- diamond cubic Si in Fd-3m, Pt on Si's site next to interstitial C, charge +1, Cs symmetry: r2SCAN mean bond length d_C–Si from the defect C to its 3 nearest Si atoms (64-atom host supercell, 1×1×1 k-mesh) 1.822 angstrom, net μ_spin 1 μ_B